Simulation summary

Within r²SCAN+rVV10, MoO2Cl2 adsorbed on a full inhibitor layer of pyridine (bound by pyridine → C5H4N* + ½ H2; 4.7 per nm²), less one molecule per cell, on clean W(110) (1.48 nm² supercell) (remark: it binds more strongly between the inhibitors; the adsorbed precursor has a lower state, perhaps behind a barrier; the inhibitors move aside, over an unknown barrier) is found to have a minimum interatomic distance between Cl of the adsorbed molecule and W of the substrate surface of 2.45 Å, a d_min(Mo_molecule–N_inhibitor) of 2.13 Å, a height of the precursor Mo atom above the topmost heavy atom of the undisturbed layer of -0.5 Å and an adsorbate net charge from Bader analysis of -0.45 e.